| Compound | Case | Method | Change in net spin moment caused by a single vacancy [μB] |
|---|---|---|---|
| rutile iron(II) fluoride | neutral Fe vacancy | r²SCAN+U | 2 |